Computed values

Task: estimate the LDA on rescaled PBEsol geometries result for a kink on the close-packed B-type step (triangular microfacet) on the (111) surface of cubic Cu in Fm-3m (modeled as a stepped and kinked (17 19 9) surface, not reconstructed, inter-kink distance = 11.4 Å, terrace width = 7.3 Å) (remark: the same calculation in r2SCAN+rVV10 missed its lab check; not converged with the slab's thickness or the k-mesh).
Answer: estimated mean separation of thermally excited kinks (25 °C, independent-kink approximation) 77 nm and estimated mean separation of thermally excited kinks (200 °C, independent-kink approximation) 7.4 nm